At the MACE-MPA-0 (machine-learned potential) level, a two-dimensional crystal of TaMoSe3S shows an E_mix (reference: TaMoSe4 and TaMoS4 sheets of the same type) of -2.423 meV per atom. According to PBE, a neutral oxygen self-interstitial (O_i) in hexagonal Nb2CO (P-6m2) (supercell of 36 atoms) has a greatest distance moved by any host atom of 0.243 Å.